Q: What does PBEsol give for monoclinic wolframite-type copper tungstate(001) [P2/c] (film thickness 7.5 Å) (remark: not the ground state)?
A: The E_vac − EF is 7.43 eV.

Q: What does PBEsol give for CaMnSb₂(100) [P4/nmm] (film thickness 4.3 Å) (remark: not the ground state; doubtful)?
A: The E_vac − EF is 4.08 eV.

Q: What does vdW-DF-C09 give for a (001) film of Sr3AgIn (about 11 Å thick ({110} on the underlying tetragonal axes), with Sn for the outermost In)?
A: The E_vac − EF is 2.14 eV.

Q: What does vdW-DF3-opt2 give for AlB2-type scandium diboride(10-11) (film thickness 12.8 Å)?
A: The E_vac − EF is 4.01 eV.
When ScB2 (P6/mmm) is measured, the work function is 2.8 eV (Richardson value, stabilized emission, A = 4.6 A/cm2/K2, thermionic emission).

Q: What does r2SCAN give for SrPt₂GaGe(100) [P4/nmm] (film thickness 6.5 Å)?
A: The E_vac − EF is 3.66 eV.

Q: What does PBEsol give for Y₆FeSn₂(10-10) [P-62m] (film thickness 7.0 Å)?
A: The E_vac − EF is 3.23 eV.

Task: estimate the PBEsol+SOC result for a (110)-cut slab of La₂Sc (slab thickness of about 10 Å).
Answer: E_vac − EF 2.95 eV

Task: estimate the BEEF-vdW result for a (100)-cut slab of HfTaSi (around 11 Å in thickness, indices relative to the ordered structure's axes, outermost Ta exchanged for Nb).
Answer: E_vac − EF 4.25 eV